Computed values

| Compound | Space group | Case | Theory | Cleavage energy [J/m2] |
|---|---|---|---|---|
| WReS4 | #12 | nanosheet, 2 layers | r2SCAN+D3(BJ) | 0.51 |
| Bi4SSe3Te2 | #12 | nanosheet, 2 layers | PET-MAD-S 1.6+D3(BJ) (machine-learned potential) | 0.33 |
| AlBCO | #156 | nanosheet, 5 layers | rev-vdW-DF2 | 0.47 |
| AlCl3 | #12 | nanosheet, 1 layer | vdW-DF-cx | 0.27 |
| 2H-WTe2 | P63/mmc | sheet, 3 layers | rev-vdW-DF2 | 0.38 |
| InS | P-6m2 | sheet, 1 layer | LDA | 0.19 |
| MoSeTe | P-3m1 | sheet, 3 layers | PBE+D2 | 0.48 |
| graphite (C) | P63/mmc | sheet, 1 layer | r2SCAN+rVV10 | 0.39 |
| MgZnCl4 | C2/m | sheet, 2 layers | PET-MAD-S 1.6+D3(BJ) (machine-learned potential) | 0.24 |
| Ge2NBr | #31 | nanosheet, 2 layers | LDA | 0.19 |
| HfTiS4 | #10 | nanosheet, 1 layer | PBE+D3(BJ) | 0.45 |
| Cu3Bi2 | #164 | nanosheet, 3 layers | PBE+D3(BJ) | 0.89 |